Zr$_6$AuSn [No. 200]
functional: PET-OMat-S (machine-learned potential)
lowest optical-branch frequency at the BZ center (negative for an imaginary mode): 89.52 cm-1

RbKO$_2$ [No. 15]
functional: PBEsol
lowest optical-branch frequency at the BZ center (negative for an imaginary mode): 65.51 cm-1

AlB$_6$N$_4$P$_3$ [No. 160], +3% isotropic strain within the (0001) plane
functional: MACE-MPA-0 (machine-learned potential)
lowest optical-branch frequency at the BZ center (negative for an imaginary mode): 80.42 cm-1

TiPt$_2$Ag [No. 139]
functional: PBEsol
lowest optical-branch frequency at the BZ center (negative for an imaginary mode): 119.1 cm-1
e-ph resistivity at 300 K (I ∥ ab): 12.74 μΩ·cm
c-axis ρ$_e$-ph at 300 K: 6.195 μΩ·cm
dimensionless electron–phonon coupling λ$_{el}$-ph: 0.163
electronic mean free path ℓ at 300 K: 14.09 nm

TiNb3C4 [Pm-3m]
functional: PBEsol
lowest optical-branch frequency at the BZ center (negative for an imaginary mode): 218.9 cm-1

SrPdSb [No. 187]
functional: LDA
lowest optical-branch frequency at the BZ center (negative for an imaginary mode): 90.74 cm-1

CsBi$_2$F$_7$ [No. 65], [001] axis strained by +1.5%, remaining dimensions unchanged
functional: PBEsol
lowest optical-branch frequency at the BZ center (negative for an imaginary mode): -53.10 cm-1

Cd$_3$STe$_2$ [No. 156]
functional: r2SCAN
lowest optical-branch frequency at the BZ center (negative for an imaginary mode): 25.71 cm-1
mean κ$_{lat}$ (T = 300 K): 3.875 W/(m K)
κ$_L$ perpendicular to c at 300 K: 3.894 W/(m K)
c-axis κ$_{lat}$ at 300 K: 3.839 W/(m K)
average lattice thermal conductivity of the isotopically pure crystal at 300 K: 3.923 W/(m K)